Simulation summary

Crystal; Case; Functional; Remark; Result
SrTiO3 (perovskite, 8 f.u. cell, 4 Ba in place of Sr); one quasi-random cell, (001) film clamped to the lattice of SrMoO3, space group Cc, pseudocubic axes a ≤ b; PBEsol; "not checked against measurements; for one orientation of the dopants; omits the quantum motion that keeps real SrTiO3 non-polar; includes local shifts around the defects"; "polar displacement parallel to a averaged over titanium sites 0.088 Å; average polar displacement of Ti along b 0.088 Å; average c-axis polar displacement of titanium atoms 0.054 Å"
gas-phase reaction Al(NMe2)3 + NH3 → Al(NH2)(NMe2)2 + HNMe2; -; transition-state theory on ωB97M-V//PBE0-D3(BJ); "not checked against measurements; the saddle lies below the separated products; the reactants first form a complex; the barrier from the reactants' complex may be much higher"; "log10 of the pseudo-first-order rate constant in s⁻¹ at 100 Pa of co-reactant and 200 °C 5.2; log10 of the pseudo-first-order rate constant in s⁻¹ at 100 Pa of co-reactant and 300 °C 4.8; log10 of the pseudo-first-order rate constant in s⁻¹ at 100 Pa of co-reactant and 400 °C 4.5"
gas-phase reaction HCl + cyclo[OSiH2OSiH2OSiH2OSiH2] → HOSiH2OSiH2OSiH2OSiH2Cl; "second reactant: a molecular model of a siloxane ring of four Si; surface modeled: silica"; CCSD(T)//ωB97X-D3(BJ); not checked against measurements; reaction enthalpy ΔHr (298 K) 15.5 kJ/mol
pair of neutral K and Ni atoms in vacuum; lowest-energy electronic solution found, vs. two non-interacting atoms; scalar-relativistic CCSD(T); not checked against measurements; two-body interaction energy at 2.2 Å separation -0.591 eV